DFT results

crystal & symmetry & experimental value & theory & energy of formation [eV per atom] \\
\hline
WMoO$_{4}$ & P$\bar{1}$, No. 2 & - & DFT-HSE06 & -1.9 \\
Rb3NaEr2(IO3)F9 & R3m & - & DFT-r2SCAN & -3.1 \\
YAlSi & Cmcm, No. 63 & - & vdW-DF-cx & -0.5 \\
BaCa$_{6}$Mg$_{3}$Sn$_{2}$Si$_{6}$O$_{24}$ & P$\bar{3}$, No. 147 & - & r²SCAN+rVV10 & -3.1 \\
Sc$_{6}$Ti$_{2}$O$_{13}$ & Cm, No. 8 & - & DFT-r2SCAN & -3.7 \\
TiSeS & R3m, No. 160 & - & r²SCAN+rVV10 & -1.4 \\
BN & F-43m & formation enthalpy = -266.8 kJ/mol (cubic (c-BN), 298 K, fluorine combustion calorimetry) & DFT-r2SCAN & -1.3 \\
WIrGe$_{3}$ & P$\bar{4}$c2, No. 116 & - & r²SCAN+rVV10 & 0.0 \\
Sc2ZrRu3 & P-3m1 & - & DFT-r2SCAN & -0.7 \\
CaMg(TeO3)2 & Pnma & - & DFT-r2SCAN & -2.0 \\
Pb$_{2}$As & P$\bar{3}$m1, No. 164 & - & optB86b-vdW & 0.0 \\
TaNiGa & Pnma, No. 62 & - & DFT-r2SCAN & -0.3 \\
MnGa$_{2}$GeN$_{4}$ & Pmn2$_{1}$, No. 31 & - & DFT-HSE06 & -0.4 \\
Mg$_{3}$B$_{5}$C & P$\bar{6}$m2, No. 187 & - & DFT-PBEsol & -0.1 \\
HgSb$_{2}$S$_{4}$ & C2/m, No. 12 & - & r²SCAN+D4 & -0.3 \\
layered LiNbO$_{2}$ & - & - & r²SCAN+rVV10 & -2.7 \\